{"compound": "antipolar orthorhombic ZrO2 (Pbca) with 3.12% of the cations replaced by La and 1.56% of the anions by H", "system": "0 GPa, Zr31LaO63H quasirandom supercell, single configuration", "method": "HSE06 on r2SCAN+rVV10 geometries", "remark": "not checked against measurements", "relative energy with respect to the ferroelectric Pca2_1 phase [meV per formula unit]": -4.4}
{"compound": "non-polar orthorhombic (Pbcn) HfO2 with C on 3.12% of the anion sites and compensating vacancies on 3.12% of the O sites", "system": "stress-free, Hf32C2O60 cell", "method": "r2SCAN", "remark": "not checked against measurements", "relative energy with respect to the ferroelectric Pca2_1 phase [meV per formula unit]": 56.6}
{"compound": "t-phase Hf0.25Zr0.75O2 (space group P42/nmc) with 3.12 cation% Ge", "system": "0 GPa, Zr24Hf7GeO64 quasirandom supercell, single configuration", "method": "r2SCAN", "remark": "the same calculation in r2SCAN+rVV10 missed its lab check", "relative energy with respect to the ferroelectric Pca2_1 phase [meV per formula unit]": 13.6}
{"compound": "non-polar orthorhombic (Pbcn) Hf0.75Zr0.25O2 with Ti on 6.25% of the cation sites", "system": "stress-free, one quasi-random Hf23Zr7Ti2O64 cell", "method": "PBEsol", "remark": "not checked against measurements", "relative energy with respect to the ferroelectric Pca2_1 phase [meV per formula unit]": 52.3}
{"compound": "t-phase Hf0.5Zr0.5O2 (space group P42/nmc) with 12.5 cation% Y and 6.25 cation% Mo", "system": "0 GPa, Hf13Zr13Y4Mo2O64 quasirandom supercell, single configuration", "method": "HSE06 on r2SCAN+rVV10 geometries", "remark": "the same calculation in r2SCAN+rVV10 missed its lab check; the tetragonal cell is distorted, and is tetragonal only on average", "relative energy with respect to the ferroelectric Pca2_1 phase [meV per formula unit]": -16.7}
{"compound": "antipolar orthorhombic (Pbca) ZrO2 with Al on 12.5% of the cation sites and compensating vacancies on 3.12% of the O sites, with the dopants clustered on neighbouring sites", "system": "Zr28Al4O62 periodic cell, no epitaxial constraint, relaxed lattice", "method": "r2SCAN", "remark": "not checked against measurements", "relative energy with respect to the ferroelectric Pca2_1 phase [meV per formula unit]": 1.7}
{"compound": "monoclinic Hf0.25Zr0.75O2, space group P21/c, doped with yttrium (12.5% of cation sites) and containing 3.12% compensating oxygen vacancies", "system": "0 GPa, Zr21Hf7Y4O62 quasirandom supercell, single configuration", "method": "LDA", "remark": "not checked against measurements; a more distorted form of the stress-free polar phase is lower", "relative energy with respect to the ferroelectric Pca2_1 phase [meV per formula unit]": -32.6}
{"compound": "antipolar orthorhombic (Pbca) Hf0.25Zr0.75O2 with Mg on 6.25% of the cation sites and compensating vacancies on 3.12% of the O sites", "system": "stress-free, one quasi-random Zr23Hf7Mg2O62 cell", "method": "r2SCAN+rVV10", "remark": "not checked against measurements", "relative energy with respect to the ferroelectric Pca2_1 phase [meV per formula unit]": -11.6}
{"compound": "Y-Mo co-doped Pbcn HfO2 (6.25 cat.% Y, 3.12 cat.% Mo)", "system": "0 GPa, Hf29Y2MoO64 quasirandom supercell, single configuration", "method": "PBEsol", "remark": "not checked against measurements", "relative energy with respect to the ferroelectric Pca2_1 phase [meV per formula unit]": 60.2}
{"compound": "P21/c monoclinic HfO2 with 12.5% Gd and 6.25% Si cation-site substitution and 3.12% compensating O-site vacancies", "system": "0 GPa, Hf26Gd4Si2O62 quasirandom supercell, single configuration", "method": "r2SCAN+rVV10", "remark": "not checked against measurements; the polar phase is strongly distorted", "relative energy with respect to the ferroelectric Pca2_1 phase [meV per formula unit]": 0.6}
{"compound": "monoclinic Hf0.75Zr0.25O2, space group P21/c, doped with aluminum (12.5% of cation sites) and containing 3.12% compensating oxygen vacancies", "system": "0 GPa, Hf21Zr7Al4O62 quasirandom supercell, single configuration", "method": "r2SCAN+rVV10", "remark": "not checked against measurements", "relative energy with respect to the ferroelectric Pca2_1 phase [meV per formula unit]": -48.1}
{"compound": "Gd:Hf0.25Zr0.75O2 in the antipolar Pbca phase, 6.25 cation% Gd, with compensating V_O on 1.56% of O sites", "system": "0 GPa, Zr23Hf7Gd2O63 quasirandom supercell, single configuration", "method": "r2SCAN", "remark": "not checked against measurements", "relative energy with respect to the ferroelectric Pca2_1 phase [meV per formula unit]": -7.2}